Calculated properties

dissociation of Al(N(CH3)2)F2* into Al(N(CH3)2)F* and F* on Al-terminated Al3Ti(110) by rev-vdW-DF2 (remark: this method puts whole depositions too far uphill) => reaction energy for separately adsorbed reactants and products 0.52 eV
hydroxylated m-ZrO2(-111), bridging OH coverage 4.5 nm⁻², reaction [C6H6N]* + MoCl5 → Cl* + [C6H6N]MoCl4 at a full inhibitor layer of aniline (bound by aniline + OH* → C6H6N* + H2O; 2.3 per nm²), less one molecule per cell,, surface cell area 1.33 nm² by r2SCAN+rVV10 (remark: not checked against measurements; other bonds change too) => energy of the separated products relative to the separated reactants -0.48 eV
the reaction Sc(CH3CH(CH2)CH3)Cp2* + H* → ScCp2* + CH3CH(CH3)CH3* on Al/Sc-terminated Al3Sc(111) by optB88-vdW//rev-vdW-DF2 (remark: this method puts whole depositions too far uphill; a pose with a barely broken bond is lower) => reaction energy for separately adsorbed reactants and products -0.74 eV
bare Ru(0001), reaction HfCp(NMe2)3 → C11H22HfN3* + H* (by C-H scission; HfCp(NMe2)3 = (cyclopentadienyl)tris(dimethylamido)hafnium) at a full inhibitor layer of trimethoxy(propyl)silane (bound by Si(nPr)(OMe)3 → SiC6H15O3* + ½ H2; 1.9 per nm²), 1.57 nm² cell by rev-vdW-DF2//r2SCAN+rVV10 (remark: not checked against measurements; the inhibitors move aside, over an unknown barrier) => reaction energy to the adsorbed products, relative to the separated reactants 0.73 eV